crystal  space group  case  theory  remark  D(E) averaged from about 0.2 eV below to about 0.2 eV above E$_F$ [states/eV per atom]  near-E$_F$ spin polarization [%]  maximum spin magnetic moment on a single atom [Bohr magnetons]
(110)-oriented trivanadium tetrasulfide surface  C2/m, #12  slab thickness = 12.2 Å  DFT-r2SCAN  not the ground state; doubtful  0.355  49.06  1.967